{"formula": "orthorhombic copper metagermanate", "xc": "r2SCAN+rVV10 and HSE06", "highest LO frequency of the IR-active modes [1/cm]": 858}
{"formula": "plumboselite (Pb3O2(SeO3))", "sg": "Cmc21, orthorhombic", "case": "electrons in the conduction band", "xc": "HSE06 + SOC", "absolute Seebeck coefficient S(T = 600 K) at doping level N = 1e+18 cm⁻³ [uV/K]": -600, "absolute Seebeck coefficient S(T = 600 K) at doping level N = 1e+19 cm⁻³ [uV/K]": -405, "absolute Seebeck coefficient S(T = 600 K) at doping level N = 1e+20 cm⁻³ [uV/K]": -236, "absolute Seebeck coefficient S(T = 600 K) at doping level N = 1e+21 cm⁻³ [uV/K]": -111}
{"formula": "monoclinic Sr2ZnRuO6", "sg": "C2/m, monoclinic", "xc": "HSE06 hybrid DFT", "high-frequency dielectric constant ε∞": 6.43, "index of refraction": 2.54, "birefringence Δn": 0.233, "sub-bandgap reflectance": 0.189, "high-frequency polarizability α∞ [Å³ per formula unit]": 18.8}
{"formula": "Mn6Ni16Si7 G-phase", "xc": "r2SCAN meta-GGA", "average vibrational frequency of the manganese atoms [1/cm]": 159, "average vibrational frequency of the nickel atoms [1/cm]": 212, "average vibrational frequency of the silicon atoms [1/cm]": 333}
{"formula": "orthorhombic La3YV4O16", "sg": "C222, orthorhombic", "case": "for T = 600 K", "xc": "r2SCAN meta-GGA", "median phonon MFP for thermal transport [nm]": 14, "median vg of heat-carrying phonons [km/s]": 3.4, "thermal-conductivity-weighted median phonon lifetime [ps]": 3.4}
{"formula": "monoclinic Pb2PdBr6", "sg": "P21/c, monoclinic", "case": "holes", "xc": "r2SCAN + SOC", "remark": "The undoped crystal's own electrons and holes change the coefficient by 10 μV/K or more up to 10¹⁸ per cm³ at 900 K, and the second set's often at heavier doping and lower temperature too. Those values hang on the gap, and on giving electrons and holes the same relaxation time. r2SCAN usually makes a gap too narrow. HSE06 gives these bands a gap of 2.34 eV", "peak τ-scaled power factor σS²/τ at room temperature [×10¹⁰ W/(m K² s)]": 7.9, "peak τ-scaled power factor σS²/τ at 600 K [×10¹⁰ W/(m K² s)]": 9.5, "peak τ-scaled power factor σS²/τ at 900 K [×10¹⁰ W/(m K² s)]": 9.2}
{"formula": "monoclinic Ba2SrSnSe4", "sg": "P2/m, monoclinic", "xc": "r2SCAN+rVV10", "remark": "has imaginary modes", "min. phonon freq. (imag. as negative) [1/cm]": -46, "highest phonon frequency ω_max [1/cm]": 185, "frequency of the highest longitudinal optical (LO) mode at the Γ point [1/cm]": 185}
{"formula": "monoclinic bismuth oxyselenide (Bi2O2Se)", "sg": "C2/c, monoclinic", "case": "electrons in the conduction band", "xc": "r2SCAN + SOC", "remark": "The undoped crystal's own electrons and holes change the coefficient by 10 μV/K or more up to 10¹⁸ per cm³ at 900 K, and the second set's often at heavier doping and lower temperature too. Those values hang on the gap, and on giving electrons and holes the same relaxation time. r2SCAN usually makes a gap too narrow. HSE06 gives these bands a gap of 1.41 eV", "absolute Seebeck coefficient S(T = 600 K) at doping level N = 1e+18 cm⁻³ [uV/K]": -529, "absolute Seebeck coefficient S(T = 600 K) at doping level N = 1e+19 cm⁻³ [uV/K]": -333, "absolute Seebeck coefficient S(T = 600 K) at doping level N = 1e+20 cm⁻³ [uV/K]": -153, "absolute Seebeck coefficient S(T = 600 K) at doping level N = 1e+21 cm⁻³ [uV/K]": -46}